Formula & Case & Functional & Remark & Rice-Wang strengthening energy per solute atom (positive = strengthening, negative = embrittling), solute in its most stable site on either fracture surface [eV] & ΔW$_{sep}$ (solute at its lowest-energy fracture-surface site) [J m⁻²] \\
\hline
Mo at the Σ3 (111)[1-10] symmetric tilt grain boundary in fcc Cu & one solute atom per 0.66 nm² & r2SCAN & only its sign was checked against measurements & 0.03 & 0.01 \\